Calculated properties

At the r2SCAN meta-GGA level, orthorhombic ordered LaP0.25Sb0.25As0.5 [Cmmm] ((001) plane strained biaxially by -2.25%) shows a density of states within about 0.2 eV of the Fermi energy of 0.061 states/eV per atom, a strain energy Es of 13.35 meV per atom and a mean in-plane stress (negative in compression) of -3.167 GPa.
At the DFT-LDA level, TaNb2MoAs4 [Pmm2] (remark: doubtful: the average over energy may be far from the value at the Fermi level itself, and can even change the other way) shows a density of states within about 0.2 eV of the Fermi energy of 0.373 states/eV per atom.